Simulation summary

* α-Al2O3 [R-3c], Cl on O's site next to Y on Al's site, charge +2, spin 1/2, about C1 symmetry: DD-PBE0 on HSE06 geometries total spin-up minus spin-down population of the Al atoms -0.02 electrons, total spin-up minus spin-down population of the Cl atoms 0.00 electrons, total spin-up minus spin-down population of the O atoms 1.01 electrons, total spin-up minus spin-down population of the Y atoms 0.01 electrons
* wurtzite AlN [P63mc], Hf on Al's site next to a vacancy of N, charge +1, spin 1/2, about Cs symmetry: r2SCAN on HSE06 geometries total spin-up minus spin-down population of the Al atoms 0.39 electrons, total spin-up minus spin-down population of the Hf atoms 0.35 electrons, total spin-up minus spin-down population of the N atoms 0.26 electrons